Calculated properties

compound, symmetry, theory, bulk elastic modulus [GPa]
hexagonal SrCuAg, P-6m2, optB88-vdW, 44
trigonal ordered Cs0.5Rb0.5AgTe, P-3m1, DFT-PBEsol, 27